amorphous Ga-Zn oxide (Ga:Zn = 2:1), Zn atom (bonded to 4 O; 2.38 Å from the defect) at an O vacancy (charge 0; the missing O was bonded to 2 Ga and 1 Zn; nearest metals Ga at 1.4 Å, Ga at 1.6 Å, Zn at 2.4 Å, Ga at 3.1 Å and Ga at 3.3 Å) / DFT-r2SCAN (remark: not checked against measurements; a learned potential made the glass; with the core hole its sign may differ) / Zn 1s binding energy shift without final-state effects, relative to the Zn average in the defect-free film: 0.52 eV / initial-state Zn 1s core-level shift (CLS) from the same atom's binding energy in the pristine structure: 0.21 eV
indium zinc oxide (amorphous, 1 In per 2 Zn), Zn atom (bonded to 4 O; 2.27 Å from the defect) at interstitial H (charge +1; as a hydroxyl; nearest metals Zn at 2.3 Å, In at 2.7 Å, Zn at 2.8 Å, In at 2.9 Å and Zn at 3.0 Å) / DFT-r2SCAN (remark: not checked against measurements; a learned potential made the glass; includes a lasting rearrangement of the glass; without the cell's charged background, about 0.2 eV higher per unit of positive charge; with the core hole its sign may differ) / Zn 1s binding energy shift without final-state effects, relative to the Zn average in the defect-free film: 0.11 eV / initial-state Zn 1s core-level shift (CLS) from the same atom's binding energy in the pristine structure: 0.08 eV
a-In–Ga–Zn–O with cation ratio In:Ga:Zn = 1:3:6, Zn atom (bonded to 4 O; 3.53 Å from the defect) at an O vacancy holding two H (charge +2; as one H on metal and a hydroxyl; the missing O was bonded to 1 Ga and 3 Zn; nearest metals Ga at 1.6 Å, Zn at 2.1 Å, Zn at 2.1 Å, Zn at 2.6 Å and In at 3.4 Å) / DFT-r2SCAN (remark: not checked against measurements; a learned potential made the glass; without the cell's charged background, about 0.2 eV higher per unit of positive charge; with the core hole its sign may differ) / Zn 1s binding energy shift without final-state effects, relative to the Zn average in the defect-free film: 0.05 eV / initial-state Zn 1s core-level shift (CLS) from the same atom's binding energy in the pristine structure: 0.13 eV
gallium zinc oxide (amorphous, 1 Ga per 1 Zn), Zn atom (neighbours O at 1.95, 1.99, 2.00 and 2.24 Å; nearest metal Zn at 2.76 Å; 3.96 Å from the defect) at an O vacancy (charge +2; the missing O was bonded to 2 Ga and 2 Zn; nearest metals Ga at 1.9 Å, Zn at 2.2 Å, Zn at 2.3 Å, Ga at 3.3 Å and Zn at 3.6 Å) / DFT-r2SCAN (remark: not checked against measurements; a learned potential made the glass; includes a lasting rearrangement of the glass; without the cell's charged background, about 0.2 eV higher per unit of positive charge; with the core hole its sign may differ) / Zn 1s binding energy shift without final-state effects, relative to the Zn average in the defect-free film: 0.96 eV / initial-state Zn 1s core-level shift (CLS) from the same atom's binding energy in the pristine structure: 0.69 eV
amorphous In-Zn oxide (In:Zn = 1:5), Zn atom (bonded to 3 O and 1 H; to 4 O without the defect; 1.88 Å from the defect) at an O vacancy holding one H (charge -1; as H on metal; the missing O was bonded to 4 Zn; nearest metals Zn at 1.9 Å, Zn at 1.9 Å, Zn at 2.0 Å, Zn at 2.5 Å and In at 3.0 Å) / DFT-r2SCAN (remark: not checked against measurements; a learned potential made the glass; it may ionize in a larger cell; metals trap two of the electrons, and in HSE06 such forms are almost never as stable as charge +1; without the cell's charged background, about 0.2 eV higher per unit of positive charge; with the core hole its sign may differ) / Zn 1s binding energy shift without final-state effects, relative to the Zn average in the defect-free film: 0.61 eV / initial-state Zn 1s core-level shift (CLS) from the same atom's binding energy in the pristine structure: 0.72 eV